Task: estimate the DFT (r2SCAN) result for a Ga atom (bonded to 4 O; 3.76 Å from the defect) at an O vacancy (charge 0; the missing O was bonded to 1 In, 1 Ga and 2 Zn; nearest metals Ga at 1.7 Å, Zn at 1.7 Å, In at 2.6 Å, Zn at 2.8 Å and Ga at 3.7 Å) in amorphous InGaZnO₄ quenched at 3 K/ps (remark: not checked against measurements; a learned potential made the glass; with the core hole its sign may differ).
Answer: Ga 1s binding energy shift in the initial-state approximation, relative to the Ga mean in the pristine film -0.27 eV and defect-induced initial-state shift in the Ga 1s binding energy of the same atom -0.04 eV

Task: estimate the DFT (r2SCAN) result for a Ga atom (with a share of the trapped electrons; neighbours O at 1.84, 1.89 and 1.93 Å; nearest metal Ga at 2.49 Å; 1.61 Å from the defect) at an O vacancy (charge 0; the missing O was bonded to 3 Ga; nearest metals Ga at 1.6 Å, Ga at 1.6 Å, Ga at 3.0 Å, Ga at 3.1 Å and Ga at 3.8 Å) in a-Ga₂O₃ (remark: not checked against measurements; a learned potential made the glass; with the core hole its sign may differ).
Answer: Ga 1s binding energy shift in the initial-state approximation, relative to the Ga mean in the pristine film 0.04 eV and defect-induced initial-state shift in the Ga 1s binding energy of the same atom -0.16 eV